A C atom (in C9H24HfN3; bonded to 2 H, N and C; one of 3 alike) of the adsorbed product of the step O-H* + Hf(NEtMe)4 → O-Hf(NEtMe)3* + HNEtMe on amorphous SiO2 surface with OH at an areal density of 4.1 nm⁻² (surface coverage 0.69 nm⁻²) was studied in HSE06 ΔSCF on r2SCAN+rVV10 geometries (remark: its lab check passed, but had no case like this; one small patch, and a learned potential made the glass; the surface is metastable, as it has a lower form; the product may have lower forms), where its core-level C 1s binding energy (from the vacuum level of the adsorbate-free surface, calibrated to one measured line) equals 291.17 eV.
Within PBEsol ΔSCF on r2SCAN+rVV10 geometries, a C atom (bonded to 3 H and N, and to Hf of the surface) of intact adsorbed HfCp(NMe2)3 on bare monoclinic HfO2(-111) (coverage 0.76 per nm²) (remark: its lab check passed, but had no case like this) is found to have a core-level C 1s binding energy (from the vacuum level of the adsorbate-free surface, calibrated to one measured line) of 290.87 eV.
Within r2SCAN ΔSCF on r2SCAN+rVV10 geometries, a C atom (in C6H18N3Sn; bonded to 3 H and N; one of 6 alike) of reacted Sn(NMe2)4 (split into C6H18N3Sn (on Si) and C2H6N (on Si)) on 2×1-reconstructed Si(100) slab with both atoms of every dimer singly H-terminated (surface coverage 0.85 nm⁻²) (remark: its lab check passed, but had no case like this; other products may be lower) is found to have a core-level C 1s binding energy (from the vacuum level of the adsorbate-free surface, calibrated to one measured line) of 290.07 eV.
A C atom (bonded to 3 H and Pt; one of 2 alike) of intact adsorbed Pt(MeCp)Me3 on (2×2)-O/Ru(0001) (0.25 ML, hcp hollow) (surface coverage 0.99 nm⁻²) was studied in PBEsol ΔSCF on r2SCAN+rVV10 geometries (remark: its lab check passed, but had no case like this; partly dissociated, with a bond stretched by over 18%), where its core-level C 1s binding energy (from the Fermi level, calibrated to one measured line) equals 283.97 eV.
A C atom (in C5H5; bonded to H and 2 C, and to Mo of the surface) of the adsorbed product of the step RuCp2 → Ru(C5H5)* + C5H5* on clean Mo(110) (surface coverage 0.89 nm⁻²) was studied in PBEsol ΔSCF on r2SCAN+rVV10 geometries (remark: its lab check passed, but had no case like this; the product may have lower forms), where its core-level C 1s binding energy (from the Fermi level, calibrated to one measured line) equals 284.16 eV.
A C atom (in C9H17N2Zr; bonded to 3 H and N; one of 4 alike) of reacted ZrCp(NMe2)3 (split into C9H17N2Zr (on Ir) and C2H6N (on Ir)) on clean Ir(111) (surface coverage 0.98 nm⁻²) was studied in PBEsol ΔSCF on r2SCAN+rVV10 geometries (remark: its lab check passed, but had no case like this; other products may be lower), where its core-level C 1s binding energy (from the Fermi level, calibrated to one measured line) equals 285.12 eV.
Within PBEsol ΔSCF on r2SCAN+rVV10 geometries, a C atom (bonded to 3 H and N; one of 6 alike) of gaseous tris(dimethylamido)(isopropyl)tin (Sn(iPr)(NMe2)3) (isolated, in vacuum) is found to have a core-level C 1s binding energy (from the vacuum level, calibrated to one measured line) of 290.77 eV and a core-level C 1s binding-energy shift (relative to C bonded to 4 H in gaseous CH4) of -0.07 eV.
Within r2SCAN ΔSCF on r2SCAN+rVV10 geometries, a C atom (in C13H17HfO; bonded to 3 H and O) of the adsorbed product of the step O-H* + Hf(MeCp)2Me(OMe) → O-Hf(MeCp)2(OMe)* + CH4 on hydroxylated α-Al2O3(0001), with 15.3 bridging OH per nm² (coverage 0.73 per nm²) (remark: its lab check passed, but had no case like this; the product may have lower forms) is found to have a core-level C 1s binding energy (from the vacuum level of the adsorbate-free surface, calibrated to one measured line) of 290.52 eV.
Within PBEsol ΔSCF on r2SCAN+rVV10 geometries, a C atom (bonded to 3 H and N; one of 6 alike) of intact adsorbed ZrCp(NMe2)3 on adsorbate-free (111) surface of CoSi2 with Si/Co/Si as its top three atomic layers (surface coverage 0.91 nm⁻²) (remark: its lab check passed, but had no case like this) is found to have a core-level C 1s binding energy (from the Fermi level, calibrated to one measured line) of 285.37 eV.